Relaxed structures from a DFT study of these cases:
- an As vacancy with added H near the interface of Al2O3 on Ga-terminated GaAs(001)
- an As vacancy near the interface of Al2O3 on Ga-terminated GaAs(001)

They can include metastable forms and reference structures, such as a clean host or a free molecule. Learned potentials proposed many of the starting structures, and made any amorphous part.

A periodic cell (Al56As47Ga56H3O95, charge +4), relaxed in r2SCAN:
257
Lattice="11.3358 0 0 0 11.3358 0 -0.0466 0.1965 31.2178" pbc="T T T"
Ga 8.641 8.69 0.177
Ga 8.165 2.717 0.253
O 1.774 4.121 0.286
Ga 5.777 5.451 0.338
Ga 2.552 8.812 0.275
Ga 0.103 11.246 0.32
Ga 5.275 0.461 0.511
Ga 2.87 2.903 1.012
As 9.797 4.277 1.39
As 1.242 7.137 1.483
As 7.036 7.248 1.461
As 4.092 10.056 1.714
As 9.875 10.055 1.744
As 1.322 1.332 1.901
As 6.971 1.454 1.881
As 4.37 4.434 1.99
Ga 8.442 5.739 2.888
Ga 11.216 2.966 2.969
Ga 2.684 5.845 3.024
Ga 11.286 8.534 3.033
Ga 5.597 8.596 2.975
Ga 8.449 0.045 3.191
Ga 5.715 2.959 3.327
Ga 2.775 11.354 3.279
As 1.324 4.348 4.429
As 9.838 7.125 4.417
As 4.158 7.229 4.448
As 9.849 1.569 4.495
As 6.989 9.953 4.503
As 4.199 1.512 4.59
As 7.138 4.442 4.554
As 1.316 9.928 4.561
Ga 5.592 5.809 5.848
Ga 11.27 5.759 5.849
Ga 5.626 0.081 5.927
Ga 11.266 0.109 5.867
Ga 2.741 2.957 5.889
Ga 8.487 2.975 5.936
Ga 8.442 8.542 5.854
Ga 2.783 8.588 5.932
As 1.345 1.515 7.314
As 7.046 1.536 7.308
As 4.192 4.375 7.28
As 9.894 4.377 7.347
As 1.349 7.165 7.312
As 7.009 7.185 7.315
As 4.187 10.028 7.337
As 9.856 10.001 7.266
Ga 2.773 0.112 8.714
Ga 8.481 0.111 8.653
Ga 5.601 2.946 8.673
Ga 11.289 2.94 8.713
Ga 2.789 5.775 8.689
Ga 8.453 5.795 8.703
Ga 5.609 8.617 8.7
Ga 11.275 8.61 8.686
As 4.197 1.535 10.129
As 9.878 1.495 10.131
As 1.374 4.366 10.103
As 7.035 4.358 10.107
As 4.176 7.226 10.127
As 7.069 10.045 10.074
As 9.859 7.222 10.15
As 1.352 10.019 10.152
Ga 5.654 0.088 11.441
Ga 8.462 2.935 11.478
Ga 2.758 2.952 11.489
Ga 5.641 5.826 11.454
Ga 11.31 5.789 11.487
Ga 8.456 8.691 11.512
Ga 11.313 0.126 11.552
Ga 2.732 8.585 11.567
As 4.15 4.454 12.819
As 6.979 1.538 12.939
As 9.932 4.316 12.875
As 7.087 7.239 12.926
As 4.258 10.048 12.912
As 1.391 1.554 12.992
As 1.296 7.164 13.039
As 9.898 10.032 13.052
Ga 8.726 0.458 14.18
Ga 5.541 3.074 14.172
Ga 8.59 5.8 14.199
Ga 5.295 8.276 14.166
Ga 2.864 0.112 14.307
Ga -0.013 3.002 14.39
Ga 2.811 5.756 14.366
Ga 0 8.653 14.522
As 6.994 4.514 15.451
As 3.969 1.897 15.7
As 1.635 10 15.789
As 1.434 4.318 15.903
As 9.863 7.037 15.873
As 4.019 7.226 15.897
As 9.901 1.634 15.956
Ga 8.372 3.315 16.938
Ga 0.243 0.158 17.002
Ga 5.561 5.736 16.988
Ga 5.75 1.34 17.065
Ga 0.317 6.001 17.263
Ga 2.215 2.84 17.716
Ga 2.662 8.637 17.742
O 7.127 2.174 17.914
H 4.939 4.625 17.903
Ga 8.558 6.531 17.872
O 0.99 7.687 17.933
O 6.72 6.877 18.002
H 3.841 0.272 18.214
O 1.324 1.221 18.211
O 8.902 4.581 18.235
O 11.253 10.299 18.421
O 4.755 0.482 18.477
O 4.278 8.308 18.713
O 0.083 5.143 18.889
Al 11.115 8.595 18.88
O 2.822 3.929 19.082
O 9.602 7.574 19.078
O 2.479 10.064 19.2
Al 5.86 7.595 19.493
Al 1.113 11.27 19.6
Al 7.378 2.391 19.675
Al 10.081 4.119 19.673
O 9.106 2.453 20.008
Al 4.055 9.566 20.012
O 6.381 3.799 20.131
O 6.065 9.386 20.126
O 6.808 0.782 20.204
Al 5.088 0.864 20.188
Al 4.347 4.091 20.195
Al 1.406 4.843 20.195
O 4.925 5.987 20.268
O 0.318 3.247 20.356
O 1.951 6.694 20.386
O 7.305 6.955 20.475
O 10.823 11.364 20.643
Al 8.886 7.644 20.746
O 0.024 8.683 20.655
O 4.307 2.302 20.815
O 9.008 4.995 20.892
Al 7.159 5.244 20.897
O 1.8 0.9 21.017
O 8.73 9.376 21.019
Al 7.27 10.46 21.082
O 4.162 11.057 21.079
Al 9.681 1.251 21.186
Al 3.516 6.65 21.187
O 4.012 8.39 21.342
O 3.045 4.697 21.382
Al 0.61 7.159 21.477
O 0.242 5.388 21.599
Al 10.357 9.919 21.581
Al 0.856 2.248 21.666
Al 3.293 1.222 21.922
O 8.512 0.305 22.049
O 9.854 7.172 22.197
O 10.681 1.9 22.514
Al 9.973 5.265 22.455
O 6.719 5.199 22.592
Al 5.061 9.179 22.585
O 6.382 10.407 22.661
O 2.16 2.701 22.831
O 3.568 6.555 23.043
Al 2.985 4.441 23.149
O 1.058 7.675 23.106
O 6.626 2.097 23.248
O 6.114 7.821 23.174
O 8.988 3.832 23.297
O 10.787 9.799 23.272
O 3.974 0.776 23.488
Al 5.377 6.117 23.488
Al 7.199 3.76 23.555
Al 7.642 0.221 23.667
O 4.625 4.355 23.735
O 3.739 9.35 23.776
Al 10.674 7.536 23.906
Al 9.796 2.406 23.974
Al 2.621 7.884 23.958
O 10.679 5.747 24.06
O 1.482 0.673 24.311
Al 5.345 1.536 24.31
Al 7.261 8.577 24.318
O 8.273 10.022 24.413
Al 0.366 10.657 24.505
O 1.978 4.395 24.614
Al 3.055 10.879 24.56
Al 1.511 2.528 24.679
O 8.741 1.275 24.756
O 8.782 7.66 24.795
O 11.114 3.007 24.951
O 1.741 9.666 25.082
O 6.44 0.365 25.159
O 6.85 4.208 25.189
O 5.316 6.248 25.217
Al 10.853 4.721 25.445
O 4.736 2.576 25.57
Al 5.059 4.388 25.569
O 2.271 7.139 25.584
O 11.015 8.185 25.578
Al 9.49 9.35 25.551
O 6.166 8.878 25.733
O 10.572 10.765 25.842
O 3.996 11.372 25.994
Al 2.204 5.403 26.116
O 9.382 5.108 26.348
Al 1.301 8.456 26.332
Al 7.799 1.08 26.389
O 2.028 2.274 26.416
Al 5.653 10.472 26.43
Al 5.854 7.281 26.501
Al 8.95 7.035 26.597
Al 3.714 1.711 26.663
O 3.71 4.776 26.689
Al 7.634 4.515 26.769
O 0.585 5.15 26.791
O 7.934 2.714 26.984
O 7.338 6.46 26.956
O 8.857 8.869 27.118
Al 10.542 11.075 27.58
O 6.705 11.447 27.589
O 5.978 4.46 27.738
O 4.56 7.189 27.654
O 9.079 0.66 27.799
Al 0.855 2.277 27.826
O 2.082 9.001 27.825
O 4.813 9.798 27.895
O 0.704 0.529 28.045
O 10.652 3.123 28.008
O 9.976 6.887 28.037
Al 10.388 5.125 28.132
O 4.337 1.637 28.279
Al 4.405 5.489 28.296
Al 8.993 2.58 28.408
Al 3.723 8.499 28.465
O 11.005 9.663 28.5
O 8.539 4.454 28.679
Al 9.651 8.528 28.805
Al 4.764 11.257 28.843
O 2.858 5.452 29.031
Al 1.404 10.334 28.966
O 1.848 2.824 29.169
Al 7.667 11.42 29.225
Al 6.863 4.769 29.265
O 2.989 11.27 29.362
Al 3.118 1.702 29.593
O 0.02 5.271 29.643
O 5.561 5.892 29.734
O 8.42 9.818 29.716
Al 1.659 4.567 29.827
O 8.256 1.814 29.869
O 3.54 8.475 30.144
O 5.997 11.413 30.097
H 10.756 0.939 30.39
O 9.769 7.714 30.498
O 1.132 10.106 30.736
O 6.904 4.196 30.921
O 3.954 1.971 31.092
Ga 10.822 6.248 31.172

A periodic cell (Al56As47Ga56H3O95, charge +4), relaxed in r2SCAN:
257
Lattice="11.3358 0 0 0 11.3358 0 -0.0466 0.1965 31.2178" pbc="T T T"
Ga 8.642 8.697 0.179
Ga 8.16 2.727 0.259
O 1.767 4.122 0.283
Ga 5.775 5.468 0.347
Ga 2.551 8.816 0.271
Ga 0.104 11.248 0.325
Ga 5.268 0.467 0.512
Ga 2.866 2.905 1.007
As 9.802 4.277 1.389
As 1.247 7.135 1.483
As 7.044 7.251 1.473
As 4.095 10.052 1.713
As 9.881 10.051 1.751
As 1.327 1.329 1.905
As 6.972 1.45 1.881
As 4.37 4.43 1.99
Ga 8.448 5.732 2.893
Ga 11.218 2.959 2.971
Ga 2.686 5.836 3.027
Ga 11.29 8.526 3.038
Ga 5.599 8.592 2.981
Ga 8.449 0.038 3.194
Ga 5.714 2.951 3.329
Ga 2.778 11.346 3.282
As 1.328 4.336 4.434
As 9.845 7.111 4.424
As 9.852 1.557 4.498
As 4.162 7.216 4.451
As 6.994 9.942 4.51
As 4.205 1.497 4.598
As 7.143 4.427 4.557
As 1.322 9.915 4.566
Ga 5.63 0.062 5.937
Ga 11.268 0.092 5.871
Ga 2.743 2.939 5.894
Ga 8.489 2.956 5.941
Ga 11.274 5.742 5.857
Ga 5.595 5.79 5.851
Ga 8.445 8.525 5.858
Ga 2.786 8.57 5.937
As 1.35 1.492 7.32
As 7.053 1.512 7.318
As 4.198 4.352 7.287
As 1.358 7.143 7.321
As 7.016 7.16 7.319
As 4.196 9.998 7.347
As 9.862 9.979 7.271
As 9.9 4.352 7.353
Ga 2.778 0.083 8.717
Ga 8.487 0.083 8.664
Ga 5.602 2.917 8.682
Ga 11.292 2.912 8.722
Ga 2.794 5.746 8.698
Ga 8.456 5.764 8.708
Ga 5.614 8.579 8.711
Ga 11.28 8.586 8.691
As 4.2 1.499 10.136
As 9.886 1.463 10.145
As 1.383 4.331 10.113
As 7.043 4.323 10.115
As 4.188 7.182 10.147
As 7.074 10.01 10.082
As 9.866 7.188 10.151
As 1.359 9.991 10.157
Ga 5.656 11.383 11.447
Ga 2.757 2.906 11.503
Ga 8.459 2.894 11.492
Ga 5.641 5.763 11.478
Ga 11.313 5.752 11.49
Ga 8.464 8.652 11.514
Ga -0.006 0.099 11.567
Ga 2.74 8.553 11.568
As 9.941 4.271 12.88
As 4.173 4.362 12.851
As 7.095 7.196 12.931
As 4.251 10.021 12.926
As 1.403 1.517 13.027
As 6.98 1.483 12.953
As 1.318 7.118 13.033
As 9.915 9.988 13.05
Ga 5.288 8.23 14.142
Ga 8.739 0.41 14.175
Ga 5.528 2.962 14.242
Ga 8.597 5.75 14.198
Ga 2.886 0.093 14.357
Ga -0.01 2.976 14.419
Ga 2.816 5.684 14.355
Ga 0.05 8.633 14.502
As 6.996 4.449 15.437
As 4.043 1.769 15.827
As 9.914 7.001 15.829
As 1.633 9.981 15.807
As 1.472 4.265 15.925
As 3.998 7.196 15.882
As 9.877 1.597 15.963
Ga 5.501 5.641 16.903
Ga 0.222 0.138 17.011
Ga 8.278 3.204 16.962
Ga 0.381 5.977 17.244
H 6.734 7.717 17.285
Ga 5.616 1.032 17.37
Ga 2.288 2.747 17.714
Ga 8.727 6.43 17.838
O 6.813 6.918 17.829
Ga 2.648 8.68 17.77
O 0.995 7.674 17.93
O 7.05 2.096 17.97
H 5.007 4.642 17.976
O 1.276 1.209 18.219
O 8.864 4.532 18.232
O 11.219 10.283 18.421
O 4.402 8.465 18.564
O 4.784 0.16 18.725
O 0.055 5.145 18.876
Al 11.121 8.583 18.882
O 2.832 3.897 19.076
O 9.598 7.558 19.077
O 2.416 10.005 19.247
Al 1.115 11.261 19.595
Al 7.373 2.418 19.703
Al 10.07 4.113 19.678
Al 4.167 9.848 19.745
Al 5.635 7.735 19.839
O 9.109 2.475 20.019
O 6.359 3.818 20.142
Al 4.319 4.073 20.21
Al 1.381 4.837 20.184
O 6.151 9.509 20.175
Al 5.14 0.851 20.291
O 0.318 3.248 20.347
O 4.869 5.966 20.257
O 6.862 0.858 20.355
O 1.915 6.701 20.368
O 7.231 6.98 20.406
O 10.838 11.378 20.65
Al 8.835 7.658 20.722
O 0.011 8.686 20.653
O 4.306 2.292 20.852
O 8.973 5.033 20.862
Al 7.129 5.269 20.881
O 1.818 0.898 21.012
O 8.744 9.389 21.022
O 4.231 8.341 21.071
Al 7.343 10.528 21.135
Al 9.702 1.271 21.19
Al 3.469 6.658 21.168
O 4.208 11.01 21.212
O 2.994 4.702 21.378
Al 0.571 7.16 21.466
O 0.2 5.392 21.576
Al 10.365 9.927 21.583
Al 0.864 2.246 21.65
Al 3.285 1.221 21.946
O 8.586 0.31 22.101
O 9.809 7.184 22.175
Al 9.937 5.297 22.445
Al 5.029 9.34 22.411
O 10.692 1.937 22.514
O 6.714 5.268 22.584
O 6.431 10.469 22.706
O 2.153 2.697 22.831
O 3.559 6.665 22.985
Al 2.958 4.412 23.133
O 1.026 7.683 23.087
O 6.077 7.926 23.098
O 6.63 2.147 23.248
O 8.971 3.864 23.275
O 10.775 9.783 23.28
Al 5.354 6.226 23.438
O 3.979 0.827 23.51
Al 7.185 3.818 23.546
O 3.676 9.415 23.601
Al 7.658 0.276 23.694
O 4.604 4.428 23.687
Al 10.634 7.576 23.892
Al 2.586 7.95 23.927
Al 9.791 2.447 23.964
O 10.65 5.781 24.048
O 1.475 0.674 24.304
Al 5.354 1.584 24.313
Al 7.218 8.675 24.26
O 8.271 10.087 24.452
Al 0.367 10.651 24.502
Al 3.058 10.9 24.525
O 1.975 4.405 24.603
Al 1.493 2.537 24.681
O 8.748 1.329 24.772
O 8.755 7.72 24.77
O 11.106 3.045 24.944
O 1.76 9.651 25.047
O 6.442 0.43 25.179
O 6.822 4.241 25.186
O 5.309 6.308 25.17
Al 10.839 4.761 25.437
O 4.699 2.629 25.544
Al 5.029 4.446 25.507
O 2.272 7.161 25.552
O 11.002 8.2 25.575
Al 9.474 9.374 25.557
O 6.138 8.927 25.701
O 10.586 10.774 25.845
O 3.99 11.386 25.975
Al 2.203 5.431 26.093
O 9.366 5.132 26.341
Al 1.295 8.459 26.32
Al 7.801 1.115 26.403
O 2.015 2.288 26.411
Al 5.652 10.51 26.428
Al 5.846 7.325 26.468
Al 3.707 1.731 26.646
Al 8.934 7.063 26.582
O 3.72 4.83 26.667
Al 7.608 4.545 26.767
O 0.583 5.189 26.773
O 7.321 6.488 26.931
O 7.924 2.749 26.996
O 8.845 8.892 27.122
O 4.567 7.215 27.641
Al 10.541 11.092 27.583
O 6.706 11.47 27.597
O 9.082 0.688 27.794
Al 0.849 2.293 27.827
O 5.986 4.489 27.769
O 2.077 9.018 27.807
O 4.811 9.822 27.887
O 0.701 0.546 28.049
O 10.651 3.149 28.004
O 9.961 6.908 28.027
Al 10.38 5.151 28.132
O 4.331 1.65 28.262
Al 4.431 5.515 28.293
Al 8.991 2.612 28.414
Al 3.722 8.521 28.45
O 11.001 9.68 28.504
O 8.553 4.485 28.696
Al 9.645 8.544 28.804
Al 4.764 11.277 28.841
O 2.893 5.445 29.043
Al 1.403 10.346 28.964
O 1.847 2.839 29.164
Al 7.665 11.439 29.231
Al 6.879 4.804 29.284
O 2.988 11.285 29.357
Al 3.118 1.717 29.583
O 0.036 5.301 29.631
O 5.583 5.94 29.745
O 8.418 9.835 29.722
Al 1.669 4.582 29.824
O 8.257 1.831 29.87
O 3.526 8.488 30.127
O 5.993 11.429 30.097
H 10.751 0.943 30.399
O 9.767 7.722 30.495
O 1.133 10.113 30.734
O 6.901 4.21 30.932
O 3.951 1.977 31.086
Ga 10.826 6.258 31.168

A periodic cell (Al56As47Ga56H3O95, charge +4), relaxed in r2SCAN:
257
Lattice="11.3358 0 0 0 11.3358 0 -0.0466 0.1965 31.2178" pbc="T T T"
Ga 8.654 8.714 0.144
Ga 8.165 2.741 0.24
Ga 2.578 8.835 0.223
O 1.7 4.083 0.29
Ga 5.788 5.517 0.319
Ga 0.129 11.262 0.303
Ga 5.274 0.479 0.463
Ga 2.866 2.905 0.974
As 9.812 4.299 1.379
As 1.256 7.165 1.465
As 7.054 7.285 1.489
As 4.098 10.075 1.703
As 9.886 10.072 1.737
As 1.331 1.341 1.916
As 6.96 1.473 1.871
As 4.36 4.455 1.953
Ga 8.451 5.751 2.899
Ga 11.213 2.981 2.984
Ga 2.68 5.858 3.027
Ga 11.288 8.544 3.039
Ga 5.601 8.621 2.998
Ga 8.444 0.061 3.19
Ga 2.792 0.021 3.296
Ga 5.695 2.974 3.32
As 1.301 4.382 4.446
As 9.825 7.151 4.433
As 9.821 1.594 4.509
As 4.135 7.254 4.459
As 6.972 9.995 4.527
As 4.178 1.541 4.611
As 7.109 4.461 4.557
As 1.298 9.954 4.569
Ga 11.233 0.122 5.914
Ga 2.712 2.98 5.943
Ga 5.569 5.828 5.896
Ga 11.243 5.778 5.912
Ga 8.419 8.56 5.905
Ga 5.602 0.102 5.994
Ga 8.448 2.985 5.982
Ga 2.761 8.6 5.982
As 1.297 1.542 7.346
As 4.148 4.415 7.322
As 9.803 10.035 7.307
As 6.989 1.585 7.367
As 9.835 4.407 7.387
As 1.298 7.206 7.359
As 6.966 7.215 7.352
As 4.148 10.043 7.382
Ga 8.411 0.123 8.739
Ga 2.722 0.126 8.787
Ga 5.55 2.999 8.789
Ga 11.233 2.952 8.787
Ga 2.753 5.81 8.777
Ga 8.391 5.812 8.8
Ga 5.561 8.617 8.806
Ga 11.207 8.635 8.782
As 1.31 4.402 10.145
As 9.789 1.531 10.181
As 4.138 1.552 10.182
As 6.942 4.446 10.229
As 4.121 7.238 10.233
As 9.761 7.262 10.226
As 1.294 10.043 10.203
As 6.997 10.064 10.153
Ga 5.555 0.077 11.567
Ga 11.232 0.138 11.616
Ga 2.705 2.982 11.564
Ga 8.362 2.962 11.575
Ga 11.232 5.809 11.561
Ga 5.572 5.9 11.716
Ga 2.682 8.62 11.685
Ga 8.327 8.681 11.672
As 9.806 4.38 12.927
As 6.9 1.538 13.017
As 1.255 1.625 12.992
As 4.127 4.362 12.968
As 4.122 10.097 13.02
As 1.246 7.156 13.077
As 9.849 10.024 13.099
As 6.877 7.442 13.2
Ga 8.681 0.461 14.22
Ga 8.439 5.875 14.255
Ga 2.74 0.274 14.365
Ga 5.423 2.909 14.445
Ga 11.22 3.056 14.444
Ga 2.717 5.687 14.427
Ga 11.286 8.627 14.596
Ga 5.267 8.777 14.792
As 6.913 4.495 15.501
As 1.604 9.994 15.77
As 1.405 4.231 15.939
As 9.827 6.996 15.896
As 4.067 1.578 16.006
As 9.848 1.628 15.986
As 3.89 7.113 15.959
Ga 5.084 10.705 16.644
Ga 0.211 0.124 17.02
Ga 8.354 3.364 16.975
Ga 5.515 5.718 17.078
Ga 0.287 5.917 17.275
H 7.315 1.298 17.717
Ga 2.349 2.667 17.67
Ga 2.634 8.47 17.764
Ga 8.544 6.52 17.923
O 0.923 7.628 17.892
O 7.186 2.206 18.012
H 4.997 4.558 18.028
O 6.713 6.874 18.004
O 1.281 1.164 18.219
O 8.903 4.587 18.277
O 11.165 10.283 18.421
O 4.792 10.956 18.45
O 4.355 8.251 18.631
O 0.07 5.095 18.914
Al 11.115 8.579 18.867
O 2.807 3.894 18.989
O 9.6 7.584 19.078
O 2.347 9.877 19.205
Al 5.876 7.539 19.545
Al 1.131 11.209 19.582
Al 10.113 4.057 19.703
Al 5.132 0.666 19.789
Al 7.391 2.349 19.807
Al 4.063 9.601 19.791
Al 4.388 4.051 20.041
O 6.846 0.682 20.139
O 9.136 2.416 20.052
O 6.442 3.791 20.187
Al 1.445 4.763 20.155
O 4.957 5.992 20.222
O 1.948 6.621 20.305
O 6.127 9.25 20.344
O 4.383 2.161 20.442
O 0.347 3.182 20.368
O 7.386 6.884 20.439
O 0.049 8.639 20.637
Al 8.918 7.653 20.748
O 10.892 11.334 20.688
O 9.084 4.931 20.931
Al 7.266 5.201 20.923
O 1.887 0.856 20.991
O 4.297 10.99 20.99
Al 3.523 6.653 21.08
O 8.785 9.379 21.072
Al 7.327 10.462 21.131
Al 9.755 1.232 21.214
O 3.931 8.394 21.175
O 3.113 4.628 21.277
Al 0.647 7.107 21.44
O 0.325 5.332 21.634
Al 10.438 9.868 21.583
Al 3.486 1.119 21.693
Al 0.938 2.195 21.674
O 8.521 0.357 22.054
O 9.91 7.148 22.164
Al 5.085 9.214 22.302
O 10.745 1.873 22.547
Al 10.047 5.261 22.47
O 6.805 5.227 22.609
O 6.473 10.36 22.743
O 2.16 2.773 22.823
O 3.572 6.551 22.934
Al 2.996 4.465 23.056
O 1.089 7.688 23.053
O 6.101 7.849 23.055
O 6.679 2.132 23.222
O 4.031 0.824 23.349
O 9.046 3.856 23.342
O 10.806 9.766 23.293
Al 5.403 6.167 23.382
Al 7.257 3.791 23.569
O 4.652 4.383 23.626
O 3.767 9.395 23.59
Al 7.679 0.319 23.676
Al 2.676 7.921 23.842
Al 10.708 7.593 23.869
Al 9.867 2.434 23.987
O 10.711 5.801 24.074
Al 7.22 8.761 24.148
Al 5.349 1.591 24.239
O 1.529 0.7 24.263
O 8.304 10.145 24.448
Al 3.105 10.903 24.415
Al 0.416 10.685 24.482
Al 1.566 2.577 24.624
O 2.056 4.441 24.586
O 8.79 7.772 24.725
O 8.77 1.36 24.786
O 11.175 3.057 24.956
O 1.805 9.689 25.005
O 5.298 6.283 25.122
O 6.455 0.465 25.155
O 6.814 4.206 25.196
Al 5.006 4.437 25.433
Al 10.885 4.766 25.444
O 4.677 2.627 25.474
O 2.344 7.183 25.504
Al 9.51 9.392 25.505
O 11.05 8.209 25.566
O 6.159 8.936 25.634
O 10.626 10.796 25.825
O 4.02 11.402 25.883
Al 2.258 5.456 26.048
Al 1.362 8.483 26.247
O 9.4 5.129 26.349
Al 5.663 10.517 26.348
Al 7.804 1.148 26.386
O 2.042 2.298 26.383
Al 5.858 7.328 26.387
Al 8.96 7.09 26.53
Al 3.717 1.722 26.588
Al 7.614 4.562 26.745
O 3.761 4.84 26.683
O 0.642 5.212 26.773
O 7.342 6.497 26.861
O 7.952 2.772 27.021
O 8.887 8.922 27.092
O 4.605 7.222 27.612
Al 10.555 11.098 27.557
O 6.686 11.495 27.583
O 9.08 0.68 27.802
Al 0.879 2.307 27.783
O 6.058 4.508 27.83
O 2.099 9.028 27.774
O 4.829 9.838 27.823
O 0.715 0.563 28.035
O 10.687 3.163 27.996
O 9.963 6.923 28.008
Al 10.415 5.174 28.111
O 4.36 1.672 28.203
Al 4.518 5.522 28.289
Al 9.029 2.645 28.421
Al 3.756 8.541 28.403
O 11.019 9.709 28.518
O 8.638 4.506 28.756
Al 9.669 8.559 28.761
Al 4.841 11.31 28.754
Al 1.435 10.368 28.918
O 1.867 2.839 29.143
O 3.077 5.354 29.197
Al 7.702 11.457 29.191
Al 6.97 4.872 29.304
O 3.041 11.291 29.306
Al 3.155 1.723 29.524
O 0.11 5.35 29.599
O 5.717 6.064 29.74
O 8.427 9.845 29.707
Al 1.719 4.569 29.822
O 8.293 1.849 29.877
O 3.546 8.486 30.09
O 6.019 11.452 30.071
H 10.763 0.983 30.412
O 9.784 7.736 30.481
O 1.176 10.154 30.712
O 6.912 4.241 30.947
O 3.947 1.981 31.06
Ga 10.852 6.274 31.125
